Simulation summary

| Compound | System | Functional | Remark | Result |
|---|---|---|---|---|
| YF3 (010) surface | reaction YBr3* → Y vacancy + YBr3(g) at a top Y atom (originally bonded to 8 F), simulation cell with a 1.66 nm² cross-section parallel to the surface | r2SCAN+rVV10 | not checked against measurements | desorption energy of the etch product 6.29 eV |
| HCl(ads) → Cl(ads) + H(ads) on Al/Rh-terminated RhAl(110) with a preadsorbed Cl coverage of 6.9 nm⁻² | 1.01 nm² of surface per periodic cell | harmonic transition-state theory on r2SCAN+rVV10//rev-vdW-DF2 | the same calculation in rev-vdW-DF2 missed its lab check on clean surfaces' barriers; any barrier to entering the layer is left out | log10 of the reaction probability per collision from the gas (300 °C, if the layer doesn't block it) -0.9 |